Simulation summary

compound & case & theory & remark & result \\
\hline
bcc Mo symmetric tilt Σ9 (114)/[1-10] GB with O solute & solute coverage of one atom per 0.84 nm² & r2SCAN & only its sign was checked against measurements & Rice-Wang change in the work of separation per solute atom (negative if embrittling) (solute left where the cleavage finds it) -1.31 eV; change in the work of separation per area (solute left where the cleavage finds it) -0.25 J/m² \\
the reaction IrO(CH2CHCH2)* → IrO* + CH2CHCH2* on Ir(111) & - & rev-vdW-DF2 & this method puts whole depositions too far uphill & reaction energy (each species adsorbed separately) -0.63 eV \\